First-principles data

r²SCAN predicts that Ti4IrPt3Ge4 [P-43m] has a volume of 17.5 Å³/atom.
HSE06 gives Pd₇Se₄ [P4̄3m, cubic] a calculated band gap of 0.00 eV.
r²SCAN gives the (101̄0) face of LaCo₂Al₉ [P6/mmm, hexagonal] (no spin) a surface energy of 1.35 J/m2.
r²SCAN+U predicts that the (110) surface of spinel ZnFe2O4 [Fd-3m] has a surface energy of 1.55 J/m2.
r²SCAN predicts that Ba3VO5 [P4/ncc] (remark: the magnetic order is undecided) has a net magnetic moment of 0.00 μB/atom.
r²SCAN+rVV10 gives Zn₂InNbN₄ [I4̄2m, tetragonal] a shear modulus of 59 GPa and a Young's modulus of 157 GPa.
GGA-PBEsol predicts that MgRhAl [Imm2, orthorhombic] has a shear modulus of 59 GPa and a Young's modulus of 148 GPa.
r²SCAN predicts that the (112̄6) face of Zr₂Fe₃Ni [R3̄m, rhombohedral] has a surface energy of 2.43 J/m2.
r²SCAN predicts that PbBe₃ScAlO₇ [Cmc2₁, orthorhombic] has a volume of 9.9 Å³/atom.
r²SCANh predicts that AgPtO₃ [Cmcm, orthorhombic] has a density of 9.96 g/cm³ and an energy above competing phases of 90 meV/atom.
r²SCAN predicts that Zr₂TlB₃ [P3̄m1, trigonal] has a density of 8.45 g/cm³, an energy above competing phases of 64 meV/atom, a cohesive energy of 6.11 eV/atom and a states at Fermi level of 0.32 per eV per atom.
r²SCAN+rVV10 predicts that ordered In₀.₅Ga₀.₅Te [P2₁/c, monoclinic] has a net magnetic moment of 0.00 μB/atom.
r²SCAN predicts that the (101̄4) face of VMnCo₃Si [R3m, rhombohedral] has a surface energy of 2.44 J/m2.
r²SCAN, with faces that a learned potential relaxed and DFT didn't gives Ti₅TaBi₂ [P4/mmm, tetragonal] (face: (0 0 1)) a formation energy of a 5 nm particle, from slabs that a learned potential relaxed and DFT didn't of 0.106 eV per atom.
GGA-PBEsol gives K₅As₄ [P2₁/c, monoclinic] a volume of 34.9 Å³/atom.
HSE06 gives K₂Sn₂O₃ [P4₁2₁2, tetragonal] a calculated band gap of 1.76 eV.